Simulation summary

Q: What does r2SCAN+rVV10 with HSE06 band edges give for the Au (100)/ScN (100) contact (remark: this method failed a lab check: a barrier's change between two metals on one substrate)?
A: The electron injection barrier is 0.295 eV and the hole injection barrier is 0.628 eV.

Task: estimate the r2SCAN result for orthorhombic ThAl (Cmcm, No. 63) (remark: the magnetic order is undecided).
Answer: maximum magnetic moment on an individual atom 0.16 μ_B, spontaneous magnetization 0.10 T and magnitude of the spin polarisation of the Fermi-level density of states 22 %

Q: What does r2SCAN+rVV10 with HSE06 band edges give for the Zr₂Si (101)/AlN (101̄0) contact (remark: this method failed a lab check: a barrier's change between two metals on one substrate)?
A: The electron injection barrier is 2.50 eV and the hole injection barrier is 3.14 eV.

Q: What does r2SCAN+rVV10 give for YCu₅ (101̄0) on a MgSiN₂ (120) substrate?
A: The shortest film–substrate distance is 2.23 Å and the interface dipole barrier is -0.387 eV.

Task: estimate the r2SCAN+rVV10 result for SnO₂ (101) on a KBrO₃ (112̄0) substrate.
Answer: interface separation energy 0.917 J m⁻², shortest film–substrate distance 2.11 Å and interface dipole barrier 1.69 eV

Task: estimate the r2SCAN+rVV10 result for Fm-3m Au(100) on F-43m CdTe(100) (remark: this method failed a lab check: work of separation).
Answer: interface separation energy 1.37 J m⁻²

Q: What does a dielectric-dependent hybrid + spin-orbit coupling give for the β-Al₀.₇₅In₀.₂₅GaO₃/β-Al₁.₂₅In₀.₅Ga₀.₂₅O₃ heterojunction on β-Al₁.₂₅In₀.₅Ga₀.₂₅O₃(2̄01)?
A: The conduction-band edge of β-Al₁.₂₅In₀.₅Ga₀.₂₅O₃ above that of β-Al₀.₇₅In₀.₂₅GaO₃ is 0.171 eV, the calculated E_g(β-Al₀.₇₅In₀.₂₅GaO₃) is 5.44 eV and the calculated E_g(β-Al₁.₂₅In₀.₅Ga₀.₂₅O₃) is 5.59 eV.

Task: estimate the r2SCAN result for Ga/GaP (110).
Answer: interfacial energy 0.822 J m⁻²

Q: What does r2SCAN+rVV10 give for TaS₂ (0001) on a ZrB₁₂ (111) substrate?
A: The interface separation energy is 1.46 J m⁻², the shortest film–substrate distance is 1.91 Å and the contact potential difference V_CPD is 0.831 eV.

Q: What does r2SCAN+rVV10 give for Mo(110) on Hf-ended SrHfO3(101) (orthorhombic perovskite structure) (remark: this method failed a lab check: a work of adhesion's change between two substrates)?
A: The work of interfacial separation per unit area is 1.80 J m⁻², the W_ad (capped at 2γ_metal) is 1.80 J m⁻² and the Young's contact angle is 118 degrees.

Task: estimate the r2SCAN+rVV10 result for the ZrN (100)/1L BiOCl junction.
Answer: W_ad (unrelaxed) 0.948 J m⁻², vertical separation d_z at the interface 2.77 Å, work function Φ of the contact 2.16 eV and ΔE_vac on adding the sheet 1.77 eV

Task: estimate the r2SCAN+rVV10 result for Pm-3m FeCo(110) on Fm-3m NaCl(110), fit 2 (remark: this method failed a lab check: work of separation).
Answer: interface separation energy 0.596 J m⁻²

Q: What does HSE06 with spin-orbit coupling where it matters give for monoclinic Tl₂Ge₂O₇ (P2₁/c, No. 14) (carriers: electrons)?
A: The electron band mass is 0.23 m₀.

Q: What does r2SCAN+rVV10 give for ZrB₁₂ (100) on a tetragonal ZrO₂ (001) substrate?
A: The shortest film–substrate distance is 1.43 Å and the interface dipole barrier is -0.180 eV.

Task: estimate the r2SCAN+rVV10 with HSE06 band edges result for the KCl (100)/Zn₂SnO₄ (001) [spinel (100)] heterojunction.
Answer: valence-band edge of KCl above that of Zn₂SnO₄ -1.36 eV and conduction-band edge of KCl above that of Zn₂SnO₄ 2.42 eV

Q: What does r2SCAN+rVV10 give for Pt₃Ge (101) on a SnO₂ (101) substrate (remark: this method failed a lab check: work of separation)?
A: The interface separation energy is 2.04 J m⁻².

Q: What does r2SCAN+rVV10 give for Fm-3m LiF(100) on Pm-3m BaSnO3(100)?
A: The interface separation energy is 1.34 J m⁻², the shortest film–substrate distance is 2.11 Å and the interface dipole barrier is -0.301 eV.

Q: What does r2SCAN+rVV10 give for SnO (001) on a SrSb₂O₆ (101̄2) substrate?
A: The interface separation energy is 0.627 J m⁻², the shortest film–substrate distance is 1.98 Å and the interface dipole barrier is -0.621 eV.

Task: estimate the r2SCAN+rVV10 result for AuSn (101̄1) on a KCl (100) substrate.
Answer: shortest film–substrate distance 2.72 Å and interface dipole barrier 1.05 eV

Task: estimate the HSE06 result for inverse spinel Zn₂SnO₄ (P4₁22, No. 91).
Answer: calculated band gap E_g 3.26 eV

Task: estimate the r2SCAN+rVV10 with HSE06 band edges result for the NiB (110)/MoO₃ (100) contact (remark: this method failed a lab check: a barrier's change between two metals on one substrate).
Answer: electron injection barrier 0.254 eV and hole injection barrier 2.95 eV

Q: What does r2SCAN+rVV10 give for Cu (100) on a GdAlO₃ (100) substrate (remark: this method failed a lab check: work of separation)?
A: The interface separation energy is 1.31 J m⁻².

Q: What does r2SCAN+rVV10 with HSE06 band edges give for the Li₂S (110)/CuInSe₂ (110) heterojunction?
A: The valence-band edge of Li₂S above that of CuInSe₂ is -1.78 eV and the conduction-band edge of Li₂S above that of CuInSe₂ is 1.81 eV.

Q: What does r2SCAN+rVV10 give for Ti₃AlN (110) on a BaGeF₆ (011̄2) substrate (remark: this method failed a lab check: work of separation)?
A: The interface separation energy is 2.17 J m⁻².